Simulation summary

[DFT (r2SCAN)] Nb5VRu6 intermetallic [Immm, no. 71]: worst-axis ρ0λ = 19.1 ×10⁻¹⁶ Ω m²
[r2SCAN+rVV10] Y6SnTe3Se2 [C2/m]: C46 = 25.0 GPa
[DFT (r2SCAN)] Zr2NiP [P21/m]: intensity reflection coefficient at 450 nm = 45 %, intensity reflection coefficient at 550 nm = 42 %, intensity reflection coefficient at 633 nm = 46 %, intensity reflection coefficient at 650 nm = 47 %
[r2SCAN+rVV10] bismuth indium telluride (BiInTe3) [P2_1/m, no. 11] (remark: elastically unstable): C46 = 2.3 GPa
[DFT (r2SCAN)] europium scandium tin oxide (Eu2Sc2Sn2O) [I4/mmm, no. 139]: mean Bader basin volume V_Bader of Eu = 22.6 Å³, mean Bader basin volume V_Bader of Sc = 11.9 Å³, mean Bader basin volume V_Bader of Sn = 43.1 Å³, mean Bader basin volume V_Bader of O = 13.9 Å³
[r2SCAN+U] cesium tungsten oxide (CsW2O6) [I4_1/amd, no. 141]: size of the spin moment per tungsten atom with spin-orbit interaction included = 0.23 μ_B, total spin moment M_spin with spin–orbit coupling (SOC) = 0.87 μB per formula unit
[r2SCAN shifted to the HSE06 gap] zinc beryllium tungsten nitride (Zn2BeWN4) [Pmn2_1, no. 31]: energy at which direct absorption first reaches 1 per micrometre = 4.13 eV, calculated absorption onset energy minus bandgap = 0.18 eV, energy at which direct absorption first reaches 10 per micrometre = 4.24 eV, direct-transition absorption coefficient α(589 nm) = 0.00 per μm, limiting efficiency of a 0.5-micrometre-thick solar cell based on the direct absorption spectrum = 0.0 %
[DFT (r2SCAN)] CoZn8 intermetallic [I4/mmm, no. 139]: compression modulus = 103 GPa
[DFT (r2SCAN)] Sc3IrGa5 intermetallic [P-62m, no. 189]: NN Ga–Ga separation = 2.57 angstrom, nearest-neighbour Ir–Ga distance = 2.61 angstrom, nearest-neighbour Sc–Ir distance = 2.76 angstrom
[DFT (r2SCAN)] Pd5AgZn4 [P4/mmm]: Pd 4d orbital occupancy per atom = 9.6, mean energy of the filled palladium 4d states measured from the Fermi level = -3.12 eV, Ag 4d orbital occupancy per atom = 9.9, mean energy of the filled silver 4d states measured from the Fermi level = -4.35 eV, Zn 3d orbital occupancy per atom = 10, mean energy of the filled zinc 3d states measured from the Fermi level = -7.45 eV
[DFT (r2SCAN)] La4Au3Zn intermetallic [Pmm2, no. 25]: V/N = 27.7 Å^3/atom
[DFT (r2SCAN)] NaMg2NpO6 [R3]: avg. Bader charge (Na) = 0.88 e, avg. Bader charge (Mg) = 1.76 e, avg. Bader charge (Np) = 2.88 e, avg. Bader charge (O) = -1.22 e
[r2SCAN+U+rVV10] NaTlFe2Br8 [C2/m]: modulus of rigidity (G) = 4.8 GPa, modulus of elasticity in tension = 12.7 GPa, Poisson's ratio ν = 0.33, calculated density = 4.06 g/cc, incompressibility K = 11.9 GPa, universal elastic anisotropy index = 1.5
[r2SCAN+rVV10] lanthanum oxide (LaO) [P6_3/m, no. 176]: ε′(633 nm) = -3.1, imaginary part of the relative permittivity at 633 nm = 7.0
[DFT (r2SCAN)] Li8N2Se [I4_1md, no. 109]: ab-plane hole mass = 7.2 m_0, hole mass parallel to the c-axis = 4.6 m_0
[r2SCAN+rVV10] Rb3Bi3NpS8 [R-3m]: electron density-of-states effective mass = 12 m_0, conduction-band effective DOS at room temperature = 1.1e+21 cm⁻³, energy separation to the next conduction band of the same spin = 0.00 eV, hole effective mass = 1.7 m_0, density-of-states mass md* for holes = 1.8 m_0, effective density of states at the valence band edge at room temperature = 6e+19 cm⁻³
[DFT (r2SCAN)] barium lead oxide (Ba2Pb3O8) [C2/m, no. 12]: effective mass of electrons = 0.43 m_0
[r2SCAN shifted to the HSE06 gap] KYRuH6 [F-43m]: energy at which direct absorption first reaches 10 per micrometre = 4.52 eV, direct-transition absorption coefficient α(589 nm) = 0.00 per μm, limiting efficiency of a 0.5-micrometre-thick solar cell based on the direct absorption spectrum = 0.4 %
[r2SCAN+rVV10 shifted to the HSE06 gap] rubidium potassium silver chloride (RbKAgCl3) [P2_1/m, no. 11]: n at 589 nm along the indicatrix axis 45° from the crystallographic c axis = 1.64, principal refractive index at 589 nm (33° from a) = 1.65, refractive index along the b axis at 589 nm = 1.66
[r2SCAN+U] MgTi2(PO4)3 [R-3c, no. 167]: electric field gradient Vzz at Mg = -0.96 ×10²¹ V/m², asymmetry parameter η of the Mg EFG tensor = 0.00, abs(CQ) for Mg = 4.60 MHz, highest ν_NQR(Mg) = 1.38 MHz, electric field gradient Vzz at Ti = -4.37 ×10²¹ V/m², asymmetry parameter η of the Ti EFG tensor = 0.00
[DFT (r2SCAN)] Tb4Ni10Ga21 intermetallic [C2/m, no. 12]: ħω_p = 3.61 eV, √⟨v_F²⟩ = 5.16 ×10⁵ m/s, ρλ = 20.7 ×10⁻¹⁶ Ω m², lowest plasma frequency ωp = 1.73 eV, maximum Drude plasma frequency = 5.52 eV, best-axis ρλ = 9.29 ×10⁻¹⁶ Ω m²
[DFT (r2SCAN)] Sc2Au3Al intermetallic [P-3m1, no. 164]: nearest-neighbour Au–Al distance = 2.75 angstrom, nearest-neighbour Sc–Au distance = 2.82 angstrom
[DFT (r2SCAN)] barium fluoride (Ba2F5) [Ibam, no. 72]: mean Bader basin volume V_Bader of Ba = 22.6 Å³, mean Bader basin volume V_Bader of F = 14.7 Å³
[DFT (r2SCAN)] La2MgCo intermetallic [C2/m, no. 12]: interband part of Im ε(ω) at a photon energy of 0.5 eV = 84, interband part of Im ε(ω) at a photon energy of 0.75 eV = 49, interband part of Im ε(ω) at a photon energy of 1 eV = 36, interband part of Im ε(ω) at a photon energy of 1.25 eV = 28, interband part of Im ε(ω) at a photon energy of 1.5 eV = 23, interband part of Im ε(ω) at a photon energy of 2 eV = 17